Q: What does HISS give for CoCu3 [Cmmm]?
A: The calculated band-gap energy is 0.00 eV.

Q: What does r²SCANh give for Mg4Sn3S7 [Imm2] (at 0.5 GPa)?
A: The calculated band-gap energy is 0.72 eV.

Q: What does hybrid DFT (HSE06) give for Mg2BeZn2Te5 [I-4m2]?
A: The calculated band-gap energy is 2.75 eV.

Q: What does DFT (PBEsol) give for Ta7Mo [R-3m]?
A: The calculated band-gap energy is 0.00 eV.

Q: What does SCAN give for Nb2CrMn [Fm-3m]?
A: The calculated band-gap energy is 0.00 eV.

Q: What does DFT (r2SCAN) give for ordered Mg0.25Zn0.25Hg0.5Se0.25Te0.75 [Amm2]?
A: The calculated band-gap energy is 0.57 eV.

Task: estimate the HSE06+D3 result for Kr [P63/mmc].
Answer: calculated band-gap energy 8.64 eV
When Kr (solid, Fm-3m) is measured, the band gap is 11.7 eV (20 K, optical absorption).

Task: estimate the DFT (PBEsol) result for PuAl3 [Pm-3m] (+4.5% biaxial strain in the (001) plane, other dimensions held).
Answer: calculated band-gap energy 0.00 eV

Task: estimate the hybrid DFT (HSE06) result for ordered Hg0.25Cd0.75S [R3m] (in the HgZn3S4 lattice).
Answer: calculated band-gap energy 1.89 eV

Task: estimate the AM05 result for NaAgI6 [P-1] (remark: doubtful: it relaxed to a cell whose proportions differ from the given one's by over 8%).
Answer: calculated band-gap energy 0.28 eV

Task: estimate the DFT (r2SCAN) result for LiGe2 [R-3m].
Answer: calculated band-gap energy 0.00 eV

Q: What does hybrid DFT (HSE06) give for CuBC4N4 [P-43m]?
A: The calculated band-gap energy is 4.82 eV.

Q: What does DFT (r2SCAN) give for MoPt2 [Immm] (+1% equibiaxial strain in (010))?
A: The calculated band-gap energy is 0.00 eV.

Task: estimate the DSH result for C6H3I3 [P212121].
Answer: calculated band-gap energy 5.25 eV

Task: estimate the DFT (r2SCAN) result for Ta5W3 [P4/mmm] (-0.8% uniaxial strain along [001]).
Answer: calculated band-gap energy 0.00 eV

Q: What does DFT (PBEsol) give for Mg2CdZnTe4 [Cm] (-1.5% uniaxial strain along [001], other dimensions held)?
A: The calculated band-gap energy is 1.42 eV.

Q: What does hybrid DFT (HSE06) give for Zn2SiO4-V [Imma]?
A: The calculated band-gap energy is 4.15 eV.
As measured, Zn2SiO4 (willemite, R-3) has a band gap of 5.4 eV.

Task: estimate the DFT (r2SCAN) result for AgGaTe2 [P-4m2] (remark: doubtful: the gap is so narrow that the bands may be crossed or inverted).
Answer: calculated band-gap energy 0.05 eV
Experiment gives AgGaTe2 (chalcopyrite, I-42d) a band gap of 1.31 eV (300 K, direct).

Task: estimate the hybrid DFT (HSE06) result for Pt5Cd [Cmmm].
Answer: calculated band-gap energy 0.00 eV

Q: What does evGW0@r²SCAN give for W2MoSe3STe2 [P1] (Cm atomic arrangement with 17% mixed pairs)?
A: The calculated band-gap energy is 1.42 eV.

Task: estimate the DFT (PBEsol) result for Ba3Ge4 [Cmmm] (-1% equibiaxial strain in (001)).
Answer: calculated band-gap energy 0.00 eV

Q: What does hybrid DFT (HSE06) give for Zr6GaSi [P-6m2]?
A: The calculated band-gap energy is 0.00 eV.

Task: estimate the MN12-SX result for C2HgN2 [I-42d] (under 2 GPa pressure).
Answer: calculated band-gap energy 6.18 eV

Q: What does hybrid DFT (HSE06) give for Mo2VSe2Te4 [P3m1] (+1% equibiaxial strain in (0001))?
A: The calculated band-gap energy is 0.00 eV.